Calculated properties

rev-vdW-DF2 run on cyclo[C(C(CH2)2)CCHC(CH3)CHCH] adsorbed on Ru(10-15) finished: net charge of the adsorbed species by Bader analysis = -1.07 e, ΔΦ (after minus before adsorption) at one adsorbate per 1.69 nm² = -0.64 eV, highest harmonic vibrational frequency of the adsorbate = 3074 cm⁻¹